{"formula": "GaAl₃B₄CN₇", "sg": "P1", "case": "close dopant pair", "xc": "LDA", "remark": "doubtful: it includes the strain energy of another functional's geometry", "defect–defect interaction energy (negative if attractive) [eV]": -3.230}
{"formula": "Ba₆Sc₃AlO₁₂", "sg": "Amm2", "xc": "r²SCAN", "CBM effective mass [m_0]": 1.04}